We ran r2SCAN+rVV10 on KMgPuBr6 in #163 and found that its calculated band gap is 1.07 eV.
We ran r2SCAN+rVV10 on InHf4Te8 in #166 and found that its permittivity at 633 nm (ε1) is 1.9 and its permittivity at 633 nm (ε2) is 11.
When LaAsSe in #64 is calculated with r2SCAN+rVV10, the reflectance (450 nm) is 36 %, the reflectance (550 nm) is 34 %, the reflectance (633 nm) is 38 % and the reflectance (650 nm) is 38 %.
We ran r2SCAN+rVV10 on Rb3Pr3ZrS8 in R-3m and found that its hole mass (in the ab plane) is 0.69 m_e and its hole mass (along c) is 8.6 m_e.
When K3Fe5(PO4)6 in #15 is calculated with r2SCAN+U, the electrons per atom (filled shells, O 2p) is 5.1 and the band centre from the valence band top (filled shells, O 2p) is -3.07 eV.
When Ra3Nb2S7 in #139 is calculated with r2SCAN+rVV10, the absorption of a small sphere in water (400 to 700 nm) is 9.2 μm²/μm³ and the absorption of a small sphere in water (700 to 1350 nm) is 15 μm²/μm³.
We ran r²SCAN on YCoNiGe2 in I-4m2 and found that its reflectance (450 nm) is 40 %, its reflectance (550 nm) is 38 %, its reflectance (633 nm) is 47 % and its reflectance (650 nm) is 48 %.
We ran r2SCAN shifted to the HSE06 gap on KBOC (K3B6O10Cl) in #160 and found that its refractive index at 589 nm (across c) is 1.59 and its refractive index at 589 nm (along c) is 1.55.
We ran r2SCAN+U on Rb2NaUI6 in P21/c and found that its mean Bader basin volume (Rb) is 31.3 Å³, its mean Bader basin volume (Na) is 10.5 Å³, its mean Bader basin volume (U) is 24.3 Å³ and its mean Bader basin volume (I) is 57.8 Å³.
We ran r2SCAN+U on Li5CoF8 in #65 and found that its mean Bader charge (Li) is 0.92 e, its mean Bader charge (Co) is 1.73 e and its mean Bader charge (F) is -0.79 e.
We ran r²SCAN on Ti4Ni3Pd2 in #12 and found that its log moment slope with log volume is 0.68 and its hydrostatic bulk modulus is 169 GPa.
When KNF5 in #12 is calculated with r2SCAN+rVV10, the other spins edge below the valence band top is 0.13 eV and the other spins edge above the conduction band bottom is 4.53 eV.
We ran r2SCAN+U on TlFe3(CO3)4 in #5 and found that its volume is 11.1 Å³ per atom.
When MgNi12B5 in #71 is calculated with r²SCAN, the resistivity times mean free path along worst axis is 28.7 ×10⁻¹⁶ Ω m².
We ran r2SCAN+rVV10 on C11H16O5 in #2 and found that its energy above hull is 198 meV/atom, its cohesive energy is 4.63 eV/atom and its density is 1.47 g/cm³.
We ran r²SCAN on Ni9GaB8 in #63 and found that its elastic constant (C11) is 416 GPa, its elastic constant (C12) is 174 GPa, its elastic constant (C13) is 168 GPa, its elastic constant (C22) is 364 GPa, its elastic constant (C23) is 209 GPa and its elastic constant (C33) is 379 GPa.
When Na2Cu5Si4O14 in P-1 is calculated with r²SCAN, the elastic constant (C45) is -18.9 GPa, the elastic constant (C46) is -2.7 GPa and the elastic constant (C56) is -4.7 GPa.
When LaPtAl4Ge2 in #166 is calculated with r²SCAN, the interband ε2 (0.5 eV) is 20, the interband ε2 (0.75 eV) is 21, the interband ε2 (1 eV) is 17, the interband ε2 (1.25 eV) is 15, the interband ε2 (1.5 eV) is 14 and the interband ε2 (2 eV) is 24.
We ran r²SCAN on Y12Ga7Si in #140 and found that its volume is 25.0 Å³ per atom.
We ran r²SCAN on La4Pt2In in Pbam and found that its electrons per atom (filled shells, In 5s) is 1.2, its band centre from the Fermi level (filled shells, In 5s) is -5.39 eV, its electrons per atom (filled shells, In 5p) is 2.1 and its band centre from the Fermi level (filled shells, In 5p) is -1.69 eV.
We ran r²SCAN on Sc2TiNi2 in #71 and found that its mean Bader basin volume (Sc) is 12.0 Å³, its mean Bader basin volume (Ti) is 15.6 Å³ and its mean Bader basin volume (Ni) is 22.1 Å³.
When Ca3P2S8 in #164 is calculated with r²SCAN, the mean electron effective mass is 0.57 electron masses.
We ran r²SCAN on UCoGe in #62 and found that its elastic constant (C44) is 50.9 GPa, its elastic constant (C55) is 66.0 GPa and its elastic constant (C66) is 54.7 GPa.
We ran r²SCAN on Ti2Te in #58 and found that its calculated band gap with spin-orbit coupling is 0.00 eV.